Calculated properties

Within LAK on r2SCAN geometries, a Ga atom (bonded to 4 O at 1.83 to 1.92 Å) in amorphous InGaZnO4 (cooled at 3 K/ps) (defect-free, quenched sample 1) (remark: such values missed their lab check; a learned potential made the glass) is found to have a ⁷¹Ga quadrupolar coupling constant C_Q of 15.9 MHz.